Simulation summary

We ran r²SCAN on K₂AcReN₄ (space group I4̄, #82) and found that its mean atoms-in-molecules (AIM) basin volume for K is 21.5 Å³, its mean atoms-in-molecules (AIM) basin volume for Ac is 26.8 Å³, its mean atoms-in-molecules (AIM) basin volume for Re is 13.7 Å³ and its mean atoms-in-molecules (AIM) basin volume for N is 20.8 Å³.

When La2NiRh3As4 (space group P-4m2) is calculated with r²SCAN, the mean atoms-in-molecules (AIM) basin volume for La is 20.8 Å³, the mean atoms-in-molecules (AIM) basin volume for Ni is 14.0 Å³, the mean atoms-in-molecules (AIM) basin volume for Rh is 18.3 Å³ and the mean atoms-in-molecules (AIM) basin volume for As is 18.3 Å³.

When In3GaBi2 (space group Pmc21) is calculated with r²SCAN+rVV10, the mean atoms-in-molecules (AIM) basin volume for In is 25.7 Å³, the mean atoms-in-molecules (AIM) basin volume for Ga is 23.2 Å³ and the mean atoms-in-molecules (AIM) basin volume for Bi is 32.6 Å³.

We ran r²SCAN on FePd₁₂Al₃ (space group P4/mmm, #123) and found that its mean atoms-in-molecules (AIM) basin volume for Fe is 10.8 Å³, its mean atoms-in-molecules (AIM) basin volume for Pd is 16.6 Å³ and its mean atoms-in-molecules (AIM) basin volume for Al is 7.3 Å³.

We ran r²SCAN on Cu₄Zn₃Ga (space group P4/mmm, #123) and found that its mean atoms-in-molecules (AIM) basin volume for Cu is 12.7 Å³, its mean atoms-in-molecules (AIM) basin volume for Zn is 12.2 Å³ and its mean atoms-in-molecules (AIM) basin volume for Ga is 13.5 Å³.

We ran r²SCAN+U on BaEu₂Mn₂O₇ (space group Cmcm, #63) and found that its mean atoms-in-molecules (AIM) basin volume for Ba is 20.2 Å³, its mean atoms-in-molecules (AIM) basin volume for Eu is 15.8 Å³, its mean atoms-in-molecules (AIM) basin volume for Mn is 7.2 Å³ and its mean atoms-in-molecules (AIM) basin volume for O is 12.3 Å³.

We ran r²SCAN on Sc2CoGa8 (space group P4/mmm) and found that its mean atoms-in-molecules (AIM) basin volume for Sc is 11.1 Å³, its mean atoms-in-molecules (AIM) basin volume for Co is 13.6 Å³ and its mean atoms-in-molecules (AIM) basin volume for Ga is 17.7 Å³.

When Fr₂AgCmBr₆ (space group Fm3̄m, #225) is calculated with r²SCAN+rVV10, the mean atoms-in-molecules (AIM) basin volume for Fr is 44.7 Å³, the mean atoms-in-molecules (AIM) basin volume for Ag is 19.2 Å³, the average QTAIM atomic volume of Cm is 19.7 Å³ and the mean atoms-in-molecules (AIM) basin volume for Br is 38.6 Å³.

We ran r²SCAN on Ca₂PtAs₂ (space group C2/m, #12) and found that its mean atoms-in-molecules (AIM) basin volume for Ca is 14.0 Å³, its mean atoms-in-molecules (AIM) basin volume for Pt is 28.0 Å³ and its mean atoms-in-molecules (AIM) basin volume for As is 28.2 Å³.

When RbLiYCl₅ (space group C2/c, #15) is calculated with r²SCAN+rVV10, the mean atoms-in-molecules (AIM) basin volume for Rb is 28.9 Å³, the mean atoms-in-molecules (AIM) basin volume for Li is 3.8 Å³, the mean atoms-in-molecules (AIM) basin volume for Y is 13.8 Å³ and the mean atoms-in-molecules (AIM) basin volume for Cl is 36.4 Å³.

When BaHg₄ (space group I4/mmm, #139) is calculated with r²SCAN, the mean atoms-in-molecules (AIM) basin volume for Ba is 27.6 Å³ and the mean atoms-in-molecules (AIM) basin volume for Hg is 29.0 Å³.

We ran r²SCAN on Sr₂CoIn₃ (space group P6₃/mmc, #194) and found that its mean atoms-in-molecules (AIM) basin volume for Sr is 20.9 Å³, its mean atoms-in-molecules (AIM) basin volume for Co is 22.4 Å³ and its mean atoms-in-molecules (AIM) basin volume for In is 31.1 Å³.

We ran r²SCAN+rVV10 on CsTlAl₂Cl₈ (space group R3̄, #148) and found that its mean atoms-in-molecules (AIM) basin volume for Cs is 37.3 Å³, its mean atoms-in-molecules (AIM) basin volume for Tl is 33.3 Å³, its mean atoms-in-molecules (AIM) basin volume for Al is 4.5 Å³ and its mean atoms-in-molecules (AIM) basin volume for Cl is 35.1 Å³.

When Hf2CuZn3 (space group Pmm2) is calculated with r²SCAN, the mean atoms-in-molecules (AIM) basin volume for Hf is 15.2 Å³, the mean atoms-in-molecules (AIM) basin volume for Cu is 16.3 Å³ and the mean atoms-in-molecules (AIM) basin volume for Zn is 16.7 Å³.

We ran r²SCAN on Zr₃Ru₂Au (space group P4/mmm, #123) and found that its mean atoms-in-molecules (AIM) basin volume for Zr is 13.6 Å³, its mean atoms-in-molecules (AIM) basin volume for Ru is 22.0 Å³ and its mean atoms-in-molecules (AIM) basin volume for Au is 24.5 Å³.

We ran r²SCAN on MgHf₆Rh₅ (space group Immm, #71) and found that its mean atoms-in-molecules (AIM) basin volume for Mg is 5.5 Å³, its mean atoms-in-molecules (AIM) basin volume for Hf is 14.6 Å³ and its mean atoms-in-molecules (AIM) basin volume for Rh is 24.0 Å³.

When C₂₀H₁₄Cl₂ (space group P2₁/c, #14) is calculated with r²SCAN+rVV10, the mean atoms-in-molecules (AIM) basin volume for C is 10.0 Å³, the mean atoms-in-molecules (AIM) basin volume for H is 6.6 Å³ and the mean atoms-in-molecules (AIM) basin volume for Cl is 31.9 Å³.

We ran r²SCAN on AgIn₅Ga (space group C2/c, #15) and found that its mean atoms-in-molecules (AIM) basin volume for Ag is 21.9 Å³, its mean atoms-in-molecules (AIM) basin volume for In is 24.8 Å³ and its mean atoms-in-molecules (AIM) basin volume for Ga is 22.3 Å³.

When UScPo₃ (space group Cmcm, #63) is calculated with r²SCAN+rVV10, the mean atoms-in-molecules (AIM) basin volume for U is 25.2 Å³, the mean atoms-in-molecules (AIM) basin volume for Sc is 12.4 Å³ and the mean atoms-in-molecules (AIM) basin volume for Po is 41.7 Å³.

We ran r²SCAN on YSc₂AgC (space group P4/mmm, #123) and found that its mean atoms-in-molecules (AIM) basin volume for Y is 16.5 Å³, its mean atoms-in-molecules (AIM) basin volume for Sc is 12.7 Å³, its mean atoms-in-molecules (AIM) basin volume for Ag is 39.5 Å³ and its mean atoms-in-molecules (AIM) basin volume for C is 18.8 Å³.

We ran r²SCAN on Pt3Bi2S2 (space group C2/m) and found that its mean atoms-in-molecules (AIM) basin volume for Pt is 20.5 Å³, its mean atoms-in-molecules (AIM) basin volume for Bi is 24.9 Å³ and its mean atoms-in-molecules (AIM) basin volume for S is 22.1 Å³.

When SrZnP₁₄ (space group Pnma, #62) is calculated with r²SCAN, the mean atoms-in-molecules (AIM) basin volume for Sr is 19.9 Å³, the mean atoms-in-molecules (AIM) basin volume for Zn is 15.2 Å³ and the mean atoms-in-molecules (AIM) basin volume for P is 21.3 Å³.

When Zr₃Ni₅ (space group Cmcm, #63) is calculated with r²SCAN, the mean atoms-in-molecules (AIM) basin volume for Zr is 13.7 Å³ and the mean atoms-in-molecules (AIM) basin volume for Ni is 15.4 Å³.

We ran r²SCAN on Sc₂TaAl₉ (space group P4/mmm, #123) and found that its mean atoms-in-molecules (AIM) basin volume for Sc is 11.5 Å³, its mean atoms-in-molecules (AIM) basin volume for Ta is 23.9 Å³ and its mean atoms-in-molecules (AIM) basin volume for Al is 16.9 Å³.